{"compound": "MoSe2/WSe2/WSe2 trilayer with AbA CaC AcA stacking (bottom to top)", "system": "bottom-up stacking notation, uppercase anions, strained into a commensurate 1×1 cell", "method": "rev-vdW-DF2", "remark": "not checked against measurements; sensitive to the choice of valence shells", "interlayer binding energy (per interface) [meV/Å²]": 22.76}